DFT results

InGaZnO₄ in the amorphous phase, O atom (neighbours Zn at 1.91 Å (which has 4 O), In at 2.09 Å (5 O), In at 2.18 Å (6 O), In at 2.27 Å (6 O)), pristine, quenched model 4, 1 eV broadening, energies calibrated against the measured ZnO peak by r2SCAN with a full core hole (remark: not checked against measurements; a learned potential made the glass) -> maximum cross-section σ_max of the 1st of 3 O K-edge absorption peaks 1.29 Mb, O K-edge absorption cross section at the 2nd of 3 peaks 0.84 Mb, oxygen K-edge X-ray absorption cross section at peak 3 of 3 0.70 Mb